* W vacancy on Si/W-terminated W5Si3-type W5Si3(101), ideal cut: RPBE (remark: not checked against measurements; uses lower magnetic states in which it wasn't relaxed; another, rearranged cut of this plane is lower; this ideal face wouldn't be stable in equilibrium) effective formation energy (against the bulk, stoichiometric crystal at 300 °C) 0.49 eV
* 2H-MoSe2, substitutional Ge impurity at the Se site (Ge(Se)): HSE06 highest stable charge 0.00 e, lowest stable charge -2 e
* Hf0.5Zr0.5O2 (polar orthorhombic, No. 29) doped with Al on 3.12% of cation sites and F on 1.56% of anion sites, stress-free, one quasi-random Zr16Hf15AlO63F cell: r2SCAN+rVV10 density 8.056 g/cm³, effective polar phonon frequency 308 cm-1
* amorphous In2O3, O atom (bonded to 4 In; 3.48 Å from the defect) at an O vacancy holding one H (charge +1; as H on metal; the missing O was bonded to 4 In; nearest metals In at 2.0 Å, In at 2.1 Å, In at 2.4 Å, In at 2.4 Å and In at 3.7 Å): r2SCAN (remark: not checked against measurements; a learned potential made the glass; without the cell's charged background, about 0.2 eV higher per unit of positive charge; with the core hole its sign may differ) initial-state O 1s binding-energy shift (relative to its element's mean in the defect-free film) 0.23 eV, initial-state O 1s binding-energy shift (relative to the same atom without the defect) 0.11 eV
* the gas-phase ion-pair formation e⁻ + ScH(OMe)2 → Sc(OMe)2⁺ + H⁻ + e⁻: CCSD(T)//ωB97X-D3(BJ) (remark: not checked against measurements) thermochemical threshold energy at 0 K 8.13 eV
* Al3Sc (Pm-3m), dissolved In, rich limits set by the pure elements or spontaneous vacancies, ignoring other compounds: optB86b-vdW on r2SCAN geometries (remark: the same calculation in r2SCAN missed its lab check) equilibrium activation energy of diffusion by Al vacancies, from its most stable site (Al-rich) 2.28 eV, equilibrium activation energy of diffusion by Al vacancies, from its most stable site (Sc-rich) 1.64 eV
* borophosphosilicate glass with three B and two P to 14 Si (modelled as Si28B6P4O75), reaction B-O + H2O → B-OH + H-O of one molecule with one B-O bond, mean over 3 typical bonds: rev-vdW-DF2 on r2SCAN+rVV10 geometries (remark: the same calculation in r2SCAN+rVV10 missed its lab check on reaction energies; the glass is a bond-switching model) reaction energy (from the free gas and the empty glass, negative if favourable) -0.18 eV
* bare W(110) versus amorphous Si3N4 with 4.3 NH2 and 4.3 NH per nm², initial uptake of dicarbonyl(methylcyclopentadienyl)(nitrosyl)molybdenum after the inhibitor (dimethylamino)trimethylsilane (100 Pa; a full layer wherever it stays), precursor at 10 Pa: transition-state theory on r2SCAN+rVV10 (no better than guessing on published processes) (remark: this method missed its lab check on sticking probabilities; first steps on ideal surfaces, not a film's selectivity; one patch of a glass that a learned potential made; the slab has a lower form; this approach missed its lab check on selectivity; uptake on W(110) is rough) log10 of the uptake rate on W(110) over that on Si3N4 (150 °C) 4.8, log10 of the uptake rate on W(110) over that on Si3N4 (250 °C) 3.8, log10 of the uptake rate on W(110) over that on Si3N4 (350 °C) 3.2
* unimolecular decomposition of the free TiCl2Br cation to Cl + TiClBr⁺: ωB97M-V//ωB97X-D3(BJ) (remark: not checked against measurements; unsure, as CCSD(T) disagrees) dissociation energy at 0 K 3.38 eV
* H2S on GaN(0001) with 75% of top Ga sites capped by NH2 and 25% by NH3, coverage 0.95 per nm², intact: ωB97M-V//r2SCAN+rVV10 (remark: not checked against measurements; the slab has an unscreened polarization field) adsorption energy (negative if bound) -0.24 eV
* gas-phase reaction Ti(NEtMe)(OMe)3 → Ti(NEtMe)(OMe)2 + OMe: a collision-limit estimate on PBE0-D3(BJ) (remark: not checked against measurements) log10 of an upper bound on the high-pressure rate constant in s⁻¹ (200 °C) -23.2, log10 of an upper bound on the high-pressure rate constant in s⁻¹ (300 °C) -15.8, log10 of an upper bound on the high-pressure rate constant in s⁻¹ (400 °C) -10.6
* ferroelectric orthorhombic ZrO2, Pd in an interstitial position (Pd(i)): DD-RSH-CAM (remark: a lower state may be missing; less sure for a partly filled d or f shell; this method missed its lab check) transition level above valence band (+2/+1) 3.07 eV, transition level below conduction band (+2/+1) 3.40 eV, transition level above valence band (+1/0) 3.77 eV, transition level below conduction band (+1/0) 2.69 eV
* As substituting for Si at the coincidence interface of C54 TiSi2(001) with Si-terminated 3C-SiC(111), substituting for Si 3.2 Å from the interface plane, one solute atom per 0.59 nm², matched at 3:7 surface cells, rotated by 10.7°, SiC strained by 1.6% and 1%, with a the shortest axis and c the longest: r2SCAN (remark: not checked against measurements; an idealized interface, with no sites tried inside the SiC) segregation energy from a substitutional site in bulk TiSi2 (negative if bound) 0.06 eV
* neutral In atom interacting with a neutral Sn atom in vacuum, lowest electronic state found, relative to the separate atoms: scalar-relativistic Hartree-Fock (remark: not checked against measurements) interaction energy (0.35 Å apart) 9186.7 eV, interaction energy (0.4 Å apart) 6381.9 eV, interaction energy (0.45 Å apart) 4641.3 eV, interaction energy (0.5 Å apart) 3464.9 eV, interaction energy (0.6 Å apart) 1978.4 eV, interaction energy (0.7 Å apart) 1147.9 eV
* melt-quenched amorphous InGaZnO4 (quench rate 3 K/ps), O atom (bonded to 3 Ga; 3.05 Å from the defect) at an O vacancy (charge 0; the missing O was bonded to 2 In, 1 Ga and 1 Zn; nearest metals Zn at 1.5 Å, In at 1.9 Å, Ga at 2.1 Å, In at 3.0 Å and Ga at 3.6 Å): r2SCAN (remark: not checked against measurements; a learned potential made the glass; includes a lasting rearrangement of the glass; with the core hole its sign may differ) initial-state O 1s binding-energy shift (relative to its element's mean in the defect-free film) 0.33 eV, initial-state O 1s binding-energy shift (relative to the same atom without the defect) 0.20 eV
* reaction Al(N(CH3)2)2(dmap)* → Al(N(CH3)2)(dmap)* + N(CH3)2* on Al/Ni-terminated NiAl(110), dmap: 1-dimethylamino-2-propoxide: optB88-vdW//rev-vdW-DF2 (remark: the same calculation in rev-vdW-DF2 missed its lab check) activation barrier from the adsorbed reactant 0.52 eV, energy of the transition state relative to the gas-phase reactant -2.15 eV
* Ta2N (No. 162), Mn solute, rich limits set by the pure elements or spontaneous vacancies, ignoring other compounds: optB86b-vdW on r2SCAN geometries (remark: the same calculation in r2SCAN missed its lab check) equilibrium activation energy of diffusion by Ta vacancies, from its most stable site (Ta-rich) 5.40 eV, equilibrium activation energy of diffusion by Ta vacancies, from its most stable site (N-rich) 3.85 eV
* bare Mo(110) versus amorphous Si3N4 with 4.3 NH2 and 4.3 NH per nm², initial uptake of bis(tert-butylimido)bis(dimethylamido)molybdenum after the inhibitor acetic acid (100 Pa; a layer with a one-molecule gap in each cell wherever it stays), precursor at 10 Pa: transition-state theory on r2SCAN+rVV10 (no better than guessing on published processes) (remark: this method missed its lab check on sticking probabilities; first steps on ideal surfaces, not a film's selectivity; one patch of a glass that a learned potential made; the slab has a lower form; this approach missed its lab check on selectivity; uptake on Si3N4 is rough) log10 of the uptake rate on Mo(110) over that on Si3N4 (150 °C) 5.6
* Ru(0001), with a full layer of H in fcc hollows, surface Ru atom (bonded to 4 H and 9 Ru; 0.1 Å above the adsorbate-free surface's top heavy atom) beside adsorbed atomic Br, coverage 0.99 per nm²: r2SCAN ΔSCF on r2SCAN+rVV10 geometries (remark: a bond of the surface opens) core-level Ru 3d5/2 binding energy (from the Fermi level, calibrated to one measured line) 279.95 eV, core-level Ru 3d5/2 binding-energy shift (relative to the substrate's own line) -0.04 eV, initial-state part of the Ru 3d5/2 shift (relative to the substrate's own line) -0.17 eV, final-state (screening) part of the Ru 3d5/2 shift (relative to the substrate's own line) 0.13 eV
* N at the coincidence interface of Cu(111) with N-terminated WC-type TaN(0001), one solute atom per 0.66 nm², matched at 4:3 surface cells, rotated by 30°, TaN strained by -0.6% and -0.6%: r2SCAN (remark: this method missed its lab check; an idealized interface, with no sites tried inside the TaN; the fracture surfaces are metastable) Rice-Wang change in the work of separation per solute atom (negative if embrittling) (solute on the TaN fracture surface) -0.90 eV, change in the work of separation per area (solute on the TaN fracture surface) -0.22 J/m²
* the gas-phase reaction [BHMe2]2 → 2 BHMe2: a collision-limit estimate on r2SCAN-D4//PBE0-D3(BJ) (remark: not checked against measurements) log10 of an upper bound on the high-pressure rate constant in s⁻¹ (200 °C) 8.5, log10 of an upper bound on the high-pressure rate constant in s⁻¹ (300 °C) 10.5, log10 of an upper bound on the high-pressure rate constant in s⁻¹ (400 °C) 11.8
* a-GeS2, reaction Ge-S + HF → Ge-F + H-S of one molecule with one Ge-S bond, at one 2.25 Å bond picked for a low transition state, with the attacked Ge bonded to 4 S, and the leaving S to 2 Ge at an angle of 104° to the bond: transition-state theory on r2SCAN+rVV10 (remark: not checked against measurements; a learned potential made the glass; other bonds change too; the highest of 2 saddles; rough, as the saddle's unstable mode wasn't resolved; includes a lasting rearrangement of the glass; a higher saddle may lie on the way; no tunnelling or back reaction) log10 of the rate per bond in s⁻¹ (in equilibrium with the gas at 1 bar, 400 °C) 6.0, log10 of the rate per bond in s⁻¹ (in equilibrium with the gas at 1 bar, 900 °C) 6.3
* 2×1-reconstructed Si0.5Ge0.5(100) surface, one H per dimer atom, etch step (*Si)2(*SiH)GeF + HF(g) → (*Si)2GeF2 + *SiH2 (HF breaking the Ge-Si dimer bond), at a site where one Ge atom starts bonded to F at 1.76, Si at 2.40, Si at 2.41, Si at 2.45 Å, 1.22 nm² cell: transition-state theory on rev-vdW-DF2//r2SCAN+rVV10 (remark: r2SCAN+rVV10 missed its lab check on barriers; one random arrangement of the alloy) log10 of the rate of crossing the barrier in s⁻¹ (from the gas at 1 Torr, per free site, 25 °C) -13.4, log10 of the rate of crossing the barrier in s⁻¹ (from the gas at 1 Torr, per free site, 250 °C) -6.3, log10 of the rate of crossing the barrier in s⁻¹ (from the gas at 1 Torr, per free site, 600 °C) -2.4, log10 of the rate constant of crossing the barrier in s⁻¹ (from the adsorbed state, 25 °C) -10.1, log10 of the rate constant of crossing the barrier in s⁻¹ (from the adsorbed state, 250 °C) -0.3, log10 of the rate constant of crossing the barrier in s⁻¹ (from the adsorbed state, 600 °C) 4.9
* bare AlN(10-10), P atom (bonded to 3 H, and to Al of the surface) of intact adsorbed PH3, coverage 1.08 per nm²: r2SCAN ΔSCF on r2SCAN+rVV10 geometries (remark: not checked against measurements) core-level P 2p3/2 binding-energy shift (relative to P bonded to 3 H in gaseous PH3) -0.31 eV, initial-state part of the P 2p3/2 shift (relative to P bonded to 3 H in gaseous PH3) 1.57 eV, final-state (screening) part of the P 2p3/2 shift (relative to P bonded to 3 H in gaseous PH3) -1.88 eV